First-principles data

wurtzite-type GaN with lithium substituted on 2.08% and hafnium on 4.17% of the cation sites, stress-free, one quasi-random Ga45Hf2LiN48 cell, single domain; r2SCAN+rVV10; electronic (clamped-ion) part of the piezoelectric coefficient e33: -0.87 C m⁻²; internal-strain contribution to the piezoelectric constant e33: 1.79 C m⁻²; elastic constant C33 without internal-strain relaxation: 447 GPa
amorphous InGaZnO4 (cooled at 3 K/ps), O atom (bonded to 3 In at 2.05 to 2.20 Å), defect-free, quenched sample 3; LAK on r2SCAN geometries (remark: such values missed their lab check; a learned potential made the glass); ¹⁷O NMR quadrupolar coupling parameter C_Q: 3.09 MHz
the gas-phase silylation Mo(CH2CHCH2)Cp(CO)2 + SiH4 → Mo(SiH3)Cp(CO)2 + CH3CHCH2; ωB97X-D3(BJ); ΔrS(298 K, 1 bar): 52.5 J/(mol K); zero-point energy difference (products minus reactants): 3.4 kJ/mol
4H-SiC (P6₃mc), nearest-neighbor Vac(C)–Mg(Si) pair, 4H polytype, charge +1, spin 1/2, on the hexagonal site of Si and the quasi-cubic site of C, about C1 symmetry, nucleus: C with 4 Si at 1.88 to 1.89 Å, 2.91 Å from the atom with the most spin, the 3rd highest in isotropic coupling's size of 3 such; HSE06; A_iso(¹³C): 11.8 MHz; dipolar ¹³C hyperfine coupling constant T (A∥ = a_iso + 2T): 5.97 MHz; Voronoi spin population of the atom: 0.054 electrons; Ns↑ − Ns↓ in the atom's PAW sphere: 0.003 electrons; p-orbital spin population in the atom's PAW sphere: 0.032 electrons
dissociation of an adsorbed C6 chain into 2 adsorbed CCC fragments on the Mo(110) surface, chain-C6: a chain of bare carbon atoms; rev-vdW-DF2; C–C distance at the transition state (breaking bond): 2.03 Å; magnitude of the imaginary frequency at the transition state in the rigid-slab approximation: 232 cm-1; net Bader charge of the adsorbate at the transition state: -3.32 e; E_ZPE(TS) − E_ZPE(IS): -0.08 eV
H-covered Si(110), reaction GeH2(g) + H* → GeH3* (insertion in a surface bond) at a surface Si atom, 1.25 nm² cell; r2SCAN+rVV10; Ge-Si bond length of the newly formed bond in the product: 2.40 Å; Ge-H bond length of the newly formed bond in the product: 1.52 Å
an isolated pair of neutral Ni and Cd atoms, lowest electronic state found, spin-unrestricted; scalar-relativistic r2SCAN; ⟨S²⟩ at 0.7 Å: 0.00; ⟨S²⟩ at 0.8 Å: 0.00; ⟨S²⟩ at 0.9 Å: 2.01; ⟨S²⟩ at 1 Å: 2.01; ⟨S²⟩ at 1.1 Å: 2.01; ⟨S²⟩ at 1.2 Å: 0.00
amorphous indium zinc oxide with an atomic In:Zn ratio of 1:3, O atom (bonded to 1 In and 3 Zn; 3.12 Å from the defect) at an O vacancy holding one H (charge +1; as H on metal; the missing O was bonded to 1 In and 3 Zn; nearest metals Zn at 1.9 Å, Zn at 1.9 Å, Zn at 2.5 Å, In at 2.7 Å and In at 3.3 Å); r2SCAN (remark: such values missed their lab check; a learned potential made the glass; the structure isn't a minimum in HSE06); ¹⁷O NMR quadrupolar coupling parameter C_Q: 1.79 MHz; quadrupolar asymmetry: 0.86
dissociation of adsorbed CH₂CH₂CH₂C into adsorbed CHCH₂CH₂C and H on Ru(0001); RPBE//rev-vdW-DF2 (remark: not checked against measurements); surface reaction energy ΔE, each adsorbate in its own cell: -0.16 eV
the reaction Ni(tmeda)Cl2* → Ni(CH3N(CH2)CH2CH2N(CH3)CH3)Cl2* + H* on Ni/Si-terminated NiSi(111) precovered with 2.6 Si per nm², 1.54 nm² cell, tmeda: tetramethylethylenediamine; harmonic transition-state theory on optB88-vdW//rev-vdW-DF2 (remark: the same calculation in rev-vdW-DF2 missed its lab check on clean surfaces' barriers; an adsorbed state may be short-lived; may be too fast, as any rise to the separated fragments isn't counted); decadic logarithm of the forward rate coefficient in s⁻¹ at 200 °C: -6.0; decadic logarithm of the forward rate coefficient in s⁻¹ at 300 °C: -2.5; decadic logarithm of the forward rate coefficient in s⁻¹ at 400 °C: -0.1
reaction Ti(CH3CH(CH3)O)4* → Ti(CH3CH(CH3)O)3* + CH3CH(CH3)O* on Si-terminated C49-TiSi2(021) (axes a < c < b); harmonic transition-state theory on optB88-vdW//rev-vdW-DF2 (remark: the same calculation in rev-vdW-DF2 missed its lab check on barriers); decadic logarithm of the forward rate coefficient in s⁻¹ at 200 °C: 9.8; decadic logarithm of the forward rate coefficient in s⁻¹ at 300 °C: 10.3; decadic logarithm of the forward rate coefficient in s⁻¹ at 400 °C: 10.7; log10 kb (s⁻¹ per site, unit coverages) at 300 °C: 3.8; base-10 logarithm of the reactive sticking coefficient at 300 °C: 0.0
COH adsorbed on Ni(111); optB88-vdW//rev-vdW-DF2 (remark: the same calculation in rev-vdW-DF2 missed its lab check); reaction energy to form it from the gases CH₄, H₂O and H₂: 1.23 eV
Cu on Si sites at the (211) twin boundary in C11b WSi₂, substituting on the most compressed Si site, one solute atom per 0.85 nm²; r2SCAN (remark: not checked against measurements; the solute relaxes over 1 Å off that site); energy of the segregated solute minus that of the solute on a substitutional site in bulk WSi₂: -0.64 eV
GaN(101̄0) with one NH₂ adsorbed at each top-layer Ga site and one H at each top-layer N site, surface Ga atom (bonded to 4 N; 1.7 Å below the surface's top heavy atom; one of 6 alike); r2SCAN on r2SCAN+rVV10 geometries; atoms-in-molecules (AIM) charge on Ga in the ground state: 1.64 e; Ga Bader charge (core-hole state, incl. hole charge): 1.97 e
hexagonal MoP (P6̄m2), substrate-free layer, 0.49 nm thick, parallel to the (112̄0) plane, 3 atomic layers, 300 K, current along [0001]; r2SCAN (remark: not checked against measurements); G_ball/W (ΔEF = -0.2 eV): 1.99 G₀/nm; G_ball/W (ΔEF = -0.1 eV): 1.47 G₀/nm; G_ball/W (ΔEF = +0.1 eV): 2.38 G₀/nm; G_ball/W (ΔEF = +0.2 eV): 2.65 G₀/nm
NiCp2 adsorbed on β-Si3N4(0001) with 6.0 NH2 and 6.0 NH per nm², coverage 0.67 per nm², intact; r2SCAN+rVV10; net QTAIM charge of the adsorbate: -0.02 e; adsorption-induced vacuum level shift: 0.05 eV; size of the Hirshfeld-partitioned spin moment on the adsorbed species: 1.98 Bohr magnetons
cubic Pb (Fm3̄m), slip by 1/2[11̄0] on the (111) plane; r2SCAN (remark: not checked against measurements); unstable stacking energy, atoms relaxed laterally as well as along the fault normal: 48.8 mJ/m²; u_max/u_slip on the γ-line, relaxed both normal to the plane and sideways: 0.65
unsaturated bond on a Ge atom bonded to three other Ge atoms, close to the interface of Al₂O₃ on Ge(001), 0.7 Å into the Ge from interface 1, the upper (001) face of Ge against Al2O3, total charge +1, reaction: Ge-H + H on an anion → bare Ge + H2; HSE06 (remark: one path at one site in one model; the atom ends bonded to another, not bare; an end point may not be fully relaxed; the reactants have a lower arrangement; not checked against measurements); energy of the final state relative to the initial state: 0.90 eV
amorphous Ni50Zr50; r2SCAN (remark: not checked against measurements; a learned potential made the glass); density: 7.52 g/cm³; rough bulk modulus: 140 GPa
clean Co(0001), H2 adsorbed, 0.84 nm² cell, gas at 10 Pa; transition-state theory on rev-vdW-DF2//r2SCAN+rVV10 (remark: this method missed its lab check on desorption); log10 θ_mol,eq (fractional, non-reactive) at 250 °C: -6.9
lutetium- and tantalum-doped TiO₂ anatase (1 Lu and 1 Ta in place of titanium in 8 formula units), lowest arrangement found, stress-free, space group P2; PBEsol (remark: not checked against measurements); lowest Γ-point optical phonon frequency (24-atom cell, no LO-TO splitting): 39 cm-1; maximum optical phonon frequency at Γ (24-atom cell, LO–TO splitting neglected): 880 cm-1
clean Cu(111), reaction RuO4 → RuO3* + O* at a full inhibitor layer of ethanethiol (bound by EtSH → C2H5S* + ½ H2; 6.1 per nm²), less one molecule per cell,, 1.48 nm² cell, gas at 10 Pa; transition-state theory on r2SCAN+rVV10 (remark: not checked against measurements; from a constrained structure, not a true saddle; with estimated vibrations); Arrhenius activation energy Ea with the adsorbed state as initial state, T = 250 °C: 0.59 eV; log10 of the prefactor of the reaction from the adsorbed state in s⁻¹ at 250 °C: 13.2; log10 of the forward rate constant from the adsorbed state (s⁻¹) at 250 °C: 7.5; decadic logarithm of the reverse reaction rate constant, k in s⁻¹, at 250 °C: 12.2; base-10 logarithm of the per-site forward rate in s⁻¹ at 250 °C, assuming no reverse reaction: 4.3
alpha-Al₂O₃ (R3̄c), Zr(Al) center, charge 0, spin 1/2, about C1 symmetry, nucleus: Al with 6 O at 1.84 to 1.97 Å, 3.57 Å from the atom with the most spin; r2SCAN on HSE06 geometries (remark: the sign means little, as η is near 1); ²⁷Al nuclear quadrupole coupling constant (NQCC): 2.42 MHz
SiO₂ (amorphous), reaction Si-O + HBr → Si-Br + H-O of one molecule with one Si-O bond, at one 1.62 Å bond picked for a low product, with the attacked Si bonded to 4 O, and the leaving O to 2 Si at an angle of 143° to the bond; PBE0-D3(BJ) on r2SCAN+rVV10 geometries (remark: the same calculation in r2SCAN+rVV10 missed its lab check on reaction energies; a learned potential made the glass); E(product) − E(empty glass) − E(free molecule): -0.43 eV
the gas-phase reaction WF4 → WF3 + F; CCSD(T)//PBE0-D3(BJ); ΔrH(298 K): 524.1 kJ/mol
gas-phase dissociative electron attachment e⁻ + Si(O)Me → SiO + CH3⁻; CCSD(T)//ωB97X-D3(BJ) (remark: not checked against measurements); thermodynamic threshold (T = 0 K): 0.82 eV
dissociative electron capture by CuI to give Cu + I⁻ in the gas phase; B2GP-PLYP-D3(BJ)//ωB97X-D3(BJ) (remark: not checked against measurements); thermodynamic threshold (T = 0 K): -0.16 eV
Mo interstitial in amorphous SiOCN with an H content of 11%, charge 0, mean over cells' lowest sites; DD-PBE0 on r2SCAN geometries (remark: not checked against measurements; the glass is a bond-switching model); insertion energy relative to an isolated Mo atom: -1.72 eV
polar orthorhombic (Pca21) HfO2 with Ce on 6.25% of the cation sites, (111) film at -3% biaxial strain, one quasi-random Hf30Ce2O64 cell; LDA (remark: not checked against measurements); orientationally averaged static dielectric constant, clamped cell: 21.6; clamped out-of-plane dielectric constant of the film (static): 23.2; direction-averaged optical permittivity: 5.36; static k value along the long a-axis at fixed strain: 18.9; strain-clamped static dielectric constant εbb: 22.9; εc at fixed strain (static, polar axis): 22.8
SiO₂ on (111) silicon (model 2), O atom (bonded to 1 H at 0.96 Å and 1 Si at 1.65 Å with an angle of 116°; 0.7 Å into the amorphous SiO2 from the interface) in a stack; r2SCAN ΔSCF on HSE06 geometries (remark: atoms' shifts narrowly missed their lab check; one small model of the interface); ΔBE(O 1s) vs. the amorphous SiO₂ interior mean: -1.08 eV
clean W(110), reaction C6H9* + H2 → hexyne + H* at a full inhibitor layer of 3-hexyne (bound by hexyne → C6H9* + ½ H2; 3.4 per nm²), 1.48 nm² cell, gas at 10 Pa; transition-state theory on r2SCAN+rVV10 (remark: this method missed its lab check on layers' densities and losses; a barrierless path may exist; a higher saddle may lie on the way; the loss may only thin the layer; the saddle may be that of another motion); log10 of the net turnover frequency in s⁻¹ at 150 °C, neglecting competing reactions: -31.4; log10 of the net turnover frequency in s⁻¹ at 250 °C, neglecting competing reactions: -21.5; log10 of the net turnover frequency in s⁻¹ at 350 °C, neglecting competing reactions: -15.0; log10 of the net turnover frequency in s⁻¹ at 450 °C, neglecting competing reactions: -11.3
subsurface interstitial H under the Ru/Si-terminated CsCl-type RuSi(110) surface, the most weakly bound atom of an adsorbed layer of 9.6 H atoms/nm² (7 per cell), with the others left on the surface, most stable site 2.15 to 4.3 Å deep; rev-vdW-DF2; maximum host displacement Δr_max due to all H atoms in the cell: 0.28 Å; total strain energy of the substrate in the simulation cell, arising from all its H atoms: 0.65 eV